Computed values

When the (112̄1) facet of HfTi₂ (#191) is calculated with DFT-r2SCAN, the specific surface energy is 2.17 J m⁻². We ran r2SCAN+rVV10 on the (010) facet of MnIn₄ON₄ (#36) and found that its specific surface energy is 1.34 J m⁻². When the (110) facet of Ir₃Si₄ (#62) is calculated with DFT-r2SCAN, the specific surface energy is 1.63 J m⁻². When the (010) facet of Hf₁₁Au₆N₆ (#63) is calculated with DFT-r2SCAN, the specific surface energy is 1.39 J m⁻². When the (210) facet of Ca₁₂IrPb₄ (#229) is calculated with DFT-r2SCAN, the specific surface energy is 0.66 J m⁻². When the (21-30) surface of Mg2HgSe2 (P3c1) is calculated with r2SCAN+rVV10 (remark: perhaps lowered by a distortion), the specific surface energy is 0.41 J m⁻². We ran DFT-r2SCAN on the (101) facet of Ga₂Ir₃Se₄ (#14) and found that its specific surface energy is 1.01 J m⁻². We ran DFT-r2SCAN on the (101̄1) facet of LuGa₃ (#194) and found that its specific surface energy is 1.06 J m⁻². We ran DFT-r2SCAN on the (011̄5) facet of Sc₇O₃N₄ (#160) and found that its specific surface energy is 1.47 J m⁻². We ran DFT-r2SCAN on the (101) facet of Gd₄Si₂O₇S₃ (#141) and found that its specific surface energy is 0.95 J m⁻². We ran DFT-r2SCAN on the (011̄2) facet of PdRhTe₂ (#164) and found that its specific surface energy is 0.49 J m⁻². When the (0001) facet of LiVO₂ (#194) is calculated with DFT-r2SCAN, the specific surface energy is 1.40 J m⁻². We ran DFT-r2SCAN on the (121̄) facet of Zn₇Sn(SH)₈Cl₈ (#1) (remark: perhaps lowered by a distortion) and found that its specific surface energy is 0.23 J m⁻². We ran DFT-r2SCAN on the (011) facet of SrCu₂O₂ (#71) and found that its specific surface energy is 0.58 J m⁻². We ran DFT-r2SCAN on the (303̄1) facet of ordered Cs₀.₂₅K₀.₇₅ (#194) (remark: perhaps lowered by a distortion) and found that its specific surface energy is 0.09 J m⁻². We ran r2SCAN+rVV10 on the (01-13) surface of Cu2MgI4 (P-3m1) and found that its specific surface energy is 0.23 J m⁻². When the (100) facet of NbMoO₄ (#109) is calculated with DFT-r2SCAN, the specific surface energy is 0.99 J m⁻². When the (010) facet of ordered In₀.₂₅Ga₀.₇₅N (#31) is calculated with DFT-r2SCAN, the specific surface energy is 1.68 J m⁻². When the (101̄0) facet of Y₃Pt₈Al₁₉ (#194) is calculated with DFT-r2SCAN, the specific surface energy is 1.58 J m⁻². When the (107) facet of ZnAl₄SiAs₆ (#122) is calculated with DFT-r2SCAN, the specific surface energy is 0.92 J m⁻². We ran DFT-r2SCAN on the (111̄) facet of Zn₂Sn₂AsP₃ (#5) and found that its specific surface energy is 0.78 J m⁻². When the (0001) facet of Ti₃Pt₄C₂ (#166) is calculated with DFT-r2SCAN, the specific surface energy is 1.42 J m⁻². When the (112) facet of MgFe₂Ir₄Al (#123) is calculated with DFT-r2SCAN, the specific surface energy is 2.42 J m⁻². We ran DFT-r2SCAN on the (001) facet of Cr₄ReB₃ (#140) and found that its specific surface energy is 2.76 J m⁻².